First-principles data

r2SCAN gives NbRuCu2 (space group P4/mmm) a volume per atom of 14 Å3/atom.